1. fluorinated wurtzite ZnO(10-10) (F coverage 11.9 nm⁻²), O atom (bonded to H and C, and to Zn of the surface; donating an H bond to F) of intact adsorbed iPrOH, coverage = 0.75/nm2: r2SCAN ΔSCF on r2SCAN+rVV10 geometries (remark: not checked against measurements; the surface is metastable, as it has a lower form; a bond of the surface opens) O 1s XPS binding-energy shift w.r.t. O bonded to H and C in gas-phase (CH3)2CHOH 1.24 eV, initial-state part of the O 1s shift (relative to O bonded to H and C in gaseous iPrOH) 2.86 eV, final-state (screening) part of the O 1s shift (relative to O bonded to H and C in gaseous iPrOH) -1.62 eV